DFT results

N4W2Zr (space group Pnnm, No. 58), (010) surface by r2SCAN meta-GGA -> work function 2.35 eV
Au2Be (space group I4/mmm), (001) surface by r2SCAN meta-GGA -> work function 4.98 eV
CoNiBe2 (space group I4/mmm), (213) surface, no spin by r2SCAN meta-GGA -> work function 4.62 eV
C4HfNb3 (space group P-3m1, No. 164), (01-12) surface by GGA-PBEsol -> work function 4.76 eV